Simulation summary

monoclinic CaI4Sr (P2/m, monoclinic)
functional: r2SCAN+rVV10
formation energy: -1.88 eV per atom

orthorhombic FeRu3Ti4 (Pmmm, orthorhombic)
functional: DFT (r2SCAN)
formation energy: -0.68 eV per atom

monoclinic Ir8Ni3 (C2/m, monoclinic)
functional: DFT (r2SCAN)
formation energy: 0.01 eV per atom

trigonal BaDyIO6 (P312, trigonal)
functional: DFT (r2SCAN)
formation energy: -2.08 eV per atom